Calculated properties

crystal  symmetry  system  method  remark  result
cobalt at a Σ7 (321)[-111] symmetrical tilt grain boundary in face-centered cubic copper  -  sitting substitutionally on Cu positions, solute excess counted as 1.05 solute atoms per nm²  LDA + Landauer transport  the same calculation in r2SCAN missed its lab check on pure metals' clean boundaries; the solute hardly binds there; the solute's site lies off the boundary plane; the functionals differ widely on the added resistance; what a magnetic solute adds depends strongly on the functional; may not be converged  specific resistance for spin-up electrons 0.339 fΩ m²; specific resistance for spin-down electrons 0.686 fΩ m²
Si vacancy near the interface of a SiO2 layer on 4H-SiC(1-100)  -  in 4H-SiC at 0.2 Å from interface 2, a (3C, 1O)-coordinated site  HSE06  one site in one model; the defect moves or rebonds away from this site  M_tot (spin) for charge state +2 0.00 Bohr magnetons; shortest interatomic distance across the vacant site, O-C, for charge state q = +2 1.32 Å
α-cristobalite SiO2(101) slab with 4.9 single Si–OH groups per square nanometer of surface  -  reaction O-H* + BH3 → O-BH2* + H2 (first ligand exchange), slab area 1.63 nm² per cell  transition-state theory on HSE06-D3(BJ)//r²SCAN+rVV10 with a CCSD(T) cluster correction  r2SCAN+rVV10 missed its lab check on barriers  log10(k/s⁻¹) from the adsorbed state at 300 °C 3.2; log10(k/s⁻¹) from the adsorbed state at 400 °C 4.4
theta-aluminum(III) oxide  -  nearest-neighbor F_O–Mg_Al pair, charge -1, spin 1/2, on the O site with 3 Al at a mean 1.83 Å and the Al site with 6 O at a mean 1.93 Å, about C1 symmetry, nucleus: O with 4 Al at 1.80 to 1.98 Å, 1.8 Å from the atom with the most spin  r²SCAN on HSE06 geometries  this charge is never the stable one; in a test radical the isotropic part was over 25% off the all-electron value  ¹⁷O isotropic hyperfine coupling constant -78.5 MHz; anisotropic ¹⁷O hyperfine coupling constant b (A∥ = a + 2b) -5.18 MHz
rhombohedral dibismuth triselenide  -  Pd_i  HSE06  a lower state may be missing; spin-orbit coupling matters here, and is left out; less sure for a partly filled d or f shell; a charge may not be stable; this method missed its lab check  trap level E_t − E_v (3+/2+) 0.03 eV; trap depth E_c − E_t (3+/2+) 0.81 eV; trap level E_t − E_v (2+/+) 0.19 eV; trap depth E_c − E_t (2+/+) 0.64 eV
SiH3CH3 adsorbed on Ni-terminated δ-Ni2Si(100) (axes b < a < c) precovered with 22.9 Ni per nm²  -  cell cross-section 1.05 nm^2  r²SCAN+rVV10//rev-vdW-DF2  the same calculation in rev-vdW-DF2 missed its lab check on clean surfaces; may include the slab's own magnetism; an adsorbed state may be short-lived; it may split as it lands  chemisorption or physisorption energy (negative if bound) -1.84 eV; ΔE_ads relative to the clean surface (positive = weaker adsorption) 0.26 eV
Ir  Fm-3m  Mn-H pair (Mn on Ir's site and interstitial H), 108-site supercell, 4.30 Å apart, sharing 1 host neighbour, H beside 6 Ir  r2SCAN  not checked against measurements  binding energy (positive for attraction) 0.018 eV
a-InGaZnO4 (low density, 5.24 g/cc)  -  In atom (bonded to 5 O; 2.67 Å from the defect) at interstitial H (charge -1; as a hydroxyl; nearest metals Zn at 2.6 Å, In at 2.7 Å, Ga at 3.4 Å, Ga at 3.5 Å and Zn at 3.6 Å)  HSE06 on r²SCAN geometries  such values missed their lab check, which had only other elements; a learned potential made the glass; metals trap two of the electrons, and in HSE06 such forms are almost never as stable as charge +1; includes a lasting rearrangement of the glass  QCC C_Q for In-115 292 MHz
Ca2Pt2Cd  Immm  (101) top surface, current in that plane and perpendicular to [11-1], single crystal with fully diffuse surfaces  r²SCAN + a Boltzmann size-effect model  not checked against measurements; its bulk resistivity comes from a calculation that missed its lab check  square-wire resistivity at 295 K and 5 nm linewidth 44.6 μΩ cm; square-wire resistivity at 295 K and 10 nm linewidth 27.6 μΩ cm; square-wire resistivity at 295 K and 20 nm linewidth 19.0 μΩ cm
indium monophosphide  P6_3mc  hexagonal wurtzite, tensile loading parallel to [2-1-10], cell otherwise free to deform  PBEsol  not checked against measurements  engineering tensile strain at peak stress 22.5 %
reaction Rh(EtCp)* + O* → Rh* + cyclo[C(CH2CH3)CH(O)CHCHCH]* on Rh(100)  -  -  optB88-vdW//rev-vdW-DF2  this method puts whole depositions too far uphill  reaction energy for separately adsorbed reactants and products 0.50 eV
gaseous As(OH)(OiPr)2  -  name: hydroxydiisopropoxyarsine  ωB97M-V//ωB97X-D3(BJ)  -  As 4p character of the excess-electron orbital in the fragmented anion 69 %; O 2p character of the excess-electron orbital in the fragmented anion 26 %; RMS radius of the excess-electron orbital in the fragmented anion 1.8 Å
rearranged form of fluorinated β-Ga2O3(010), with terminal F and bridging F  -  recoil ejection of F from the surface, F bonded to 2 Ga atoms of the slab and 0.31 Å lower than the highest atom, initial velocity along the outward normal, 1.37 nm² supercell, T = 0 K  r2SCAN  not checked against measurements  unrelaxed binding energy of F (cost of removal as a neutral atom, all atoms fixed) 6.34 eV
amorphous In-Ga-Zn-O (In:Ga:Zn = 1:3:6)  -  O atom (bonded to 4 Zn; 3.10 Å from the defect) at an O vacancy holding one H (charge -1; as H on metal; the missing O was bonded to 2 Ga and 1 Zn; nearest metals Ga at 1.7 Å, Zn at 1.9 Å, Ga at 2.5 Å, Zn at 3.2 Å and Ga at 3.3 Å)  HSE06 on r²SCAN geometries  such values missed their lab check; a learned potential made the glass; it may ionize in a larger cell; metals trap two of the electrons, and in HSE06 such forms are almost never as stable as charge +1  C_Q (e²qQ/h) of ¹⁷O 1.27 MHz
ordered Hf0.5Zr0.5O2  Pc  Pt_Hf, polar orthorhombic phase, Hf and Zr in alternate (001) planes, charge -4, atom: O with 1 Pt at 2.03 Å, 2 Zr at 2.06 to 2.57 Å, 1 Hf at 2.10 Å and 2 O at 2.52 to 2.53 Å, 2.0 Å from the defect  PBEsol ΔSCF on r²SCAN geometries  such values missed their lab check  O 1s XPS chemical shift vs. the equivalent site in the defect-free crystal -0.31 eV; O 1s core-level shift with respect to the site-averaged pristine bulk value -0.53 eV
adatom-bearing Ni(111)  -  reaction Ni(PF3)* → Ni(PF3)(g) at the added Ni atom (originally bonded to 3 Ni), 1.30 nm^2 surface supercell  RPBE//r²SCAN+rVV10  not checked against measurements; a state may be metastable  etch product desorption energy 2.23 eV
GaN(0001) with co-adsorbed H on surrounding sites  -  reaction GeH4(g) + NH2* → NH(GeH3)* + H2(g) (exchange with a surface group; the two bonds swap partners) at a surface Ga atom, H on 3 of every 4 surface atoms, including a neighbouring Ga, 1.05 nm² slab cell  r²SCAN+rVV10  not checked against measurements; the surface rearranged as it relaxed  adsorption energy prior to reaction, negative for binding -0.62 eV; ΔE_rxn from the separated reactants to the separated products -0.05 eV; reaction energy from separated reactants to adsorbed products, before desorption -0.29 eV; energy of desorption of the gaseous product 0.24 eV
monoclinic hafnium(IV) oxide  -  nearest-neighbor Va_Hf–H_i pair, spin magnetic moments of 1 and 0 μB in charge states -2 and -3, respectively  HSE06  one charge is never the lowest (negative U); such energies were too low in their lab check  E_em for electron capture at q = -2 (vertical, if radiative) 2.43 eV; Franck-Condon photoionization energy for electron release from charge -3 5.34 eV
layered hexagonal (held flat) AlN with In on 4.17% of the cation sites and Gd on 4.17% of the cation sites  -  stress-free, one quasi-random Al44In2Gd2N48 cell  LDA  not checked against measurements  total energy relative to the wurtzite structure 210.1 meV per formula unit
the reaction Hf(MeCp)* → Hf(cyclo[C(CH2)CHCHCHCH])* + H* on Si-terminated HfSi(210) (axes b < c < a)  -  -  harmonic transition-state theory on rev-vdW-DF2  this method missed its lab check on barriers; the barrier may be too low, as DFT didn't follow the whole path  log10(k_1/s⁻¹), forward step, T = 200 °C 6.0; log10(k_1/s⁻¹), forward step, T = 300 °C 7.1; log10(k_1/s⁻¹), forward step, T = 400 °C 7.8; log10(k_rev/s⁻¹) at 300 °C, per site at unit coverages 7.4
H-passivated AlN(000-1)  -  reaction GaCl(g) → GaCl* (adsorption of a growth species), θ(H) = 3/4, in-plane cell area 1.00 nm²  rev-vdW-DF2//r²SCAN+rVV10  not checked against measurements  E_ads (negative for exothermic adsorption) -1.26 eV
clean (111) surface of germanium in its 2×2 adatom reconstruction  -  neutral Al atom on Ge's site, periodic surface cell, 1.66 nm²  RPBE//r²SCAN+rVV10  r2SCAN+rVV10 missed its lab check; may include the trapping of the dopant's carrier  L6-to-adatom-site segregation energy, negative if favourable -0.06 eV; segregation energy L6 → L1 (under adatom), negative = favourable 0.09 eV; segregation energy L6 → L1 (3-fold), negative = favourable 0.72 eV; E_seg(6→2), negative = favourable 0.37 eV; ΔE_seg(L6→L3), negative for favourable segregation -0.10 eV
Ta4N5  I4/m  Os_i  r2SCAN  -  Bader charge on Os 0.91 e; local magnetic moment on Os 0 Bohr magnetons; defect relaxation volume 6.1 Å^3; closest Os-N contact 2.18 Å
short-circuited Hf(0001)/Pca2_1-Hf0.5Zr0.5O2(001)/Hf(0001) heterostructure  -  8 cation planes thick, ordered alloy, hcp Hf strained to fit the film, abrupt single-domain model, polarization counted from cubic fluorite, polarized from bottom to top, with one O moved from the film's outermost layer into the electrode at the top interface, one per 79 Å², neutral cell, planes counted from the interface that the polarization points away from  r²SCAN+rVV10  not checked against measurements; the electrode is strained by up to 5.1%  mean cation Bader charge q_Bader in cation plane 1 2.28 e; mean cation Bader charge q_Bader in cation plane 2 2.67 e; mean cation Bader charge q_Bader in cation plane 3 2.67 e; mean cation Bader charge q_Bader in cation plane 4 2.67 e; mean cation Bader charge q_Bader in cation plane 5 2.67 e; mean cation Bader charge q_Bader in cation plane 6 2.67 e